PBE gives ordered Sc₀.₅Al₀.₅N in P4/mmm, tetragonal a shear modulus (Hill average) of 168.4 GPa, a Young's modulus (Hill average) of 400.1 GPa, an elastic constant C11 of 465.4 GPa, an elastic constant C12 of 49.86 GPa and an elastic constant C13 of 130.0 GPa.

PBEsol gives Li₂NdIn in Fm3̄m, cubic (remark: not the ground state; doubtful: the average over energy may be far from the value at the Fermi level itself, and can even change the other way) a density of states within about 0.2 eV of the Fermi level of 4.699 states/eV per atom, a mean Fermi velocity of 0.356 10⁵ m/s and a spin polarisation near the Fermi level of 89.36 %.

PBE predicts that CrMoN₂ in Pmm2, orthorhombic (+2% (001) biaxial strain) has a volume of 9.4 Å³/atom.

PBE gives PbSi₅ in P3m1, trigonal (uniaxial strain ε = -1.2% along [0001]) a density of states within about 0.2 eV of the Fermi level of 0.136 states/eV per atom.

PBEsol gives Hf₃Ni₂Si₃ in Cmcm, orthorhombic a density of states within about 0.4 eV of the Fermi level of 0.504 states/eV per atom.

LAK predicts that GeSc₄Te₇ in P3̄m1, trigonal has a hole mass (harmonic mean over directions) of 0.409 m_e.

r2SCAN predicts that AuAg₇InSn in Pm, monoclinic (uniaxial strain ε = -0.8% along [001]) has a longest distance from In to its first shell of neighbours of 3.165 Å and a mean transverse strain of 0.338 %.

PBEsol gives ordered Si₁.₅Ge₀.₅C in P3m1, trigonal (at 3 gigapascals) a computed band gap of 0.00 eV.